Calculations on C12H11CuIN3O (P-1) with r2SCAN+rVV10 yield a mean Bader basin volume V_Bader of Cu of 13.4 Å³, a mean Bader basin volume V_Bader of C of 9.9 Å³, a mean Bader basin volume V_Bader of O of 19.9 Å³, a mean Bader basin volume V_Bader of N of 12.5 Å³, a mean Bader basin volume V_Bader of H of 6.2 Å³ and a mean Bader basin volume V_Bader of I of 48.4 Å³.
With r2SCAN+U, we obtain for Fr2LiMnO4 (Cmc2_1) a volume per atom of 20 A^3/atom.
Calculations on Ta4MnFe3 (P4/mmm) with r²SCAN yield a local magnetic moment on Mn of -0.10 μB.
Calculations on Cs3Cd2Cl7 (I4/mmm) with r2SCAN+rVV10 shifted to the HSE06 gap yield a real part of the refractive index at 589 nm with the electric field perpendicular to c of 1.76 and a refractive index along the c axis at 589 nm of 1.77.
With r2SCAN+U, we obtain for K2UBr5 (Pnma) an effective density of states in the valence band at 300 K of 1.6e+21 per cm³, a valence-band separation E_v1 − E_v2 within the VBM spin channel of 0.00 eV and a separation of the valence-band edges of the two spin channels of 2.09 eV.
Calculations on C3H12GaP (P2_1/m) with HSE06 yield a theoretical minimum direct band gap of 6.28 eV and a theoretical electronic band gap E_g with SOC included of 6.12 eV.
Calculations on Ag8Sn3 (C2/m) with r²SCAN yield a formation energy from the elements of 0.1 eV atom⁻¹.
With r²SCAN, we obtain for Fe6Rh3N (R-3m) an average Fe Bader charge of 0.56 e, an average Rh Bader charge of -0.63 e and an average N Bader charge of -1.47 e.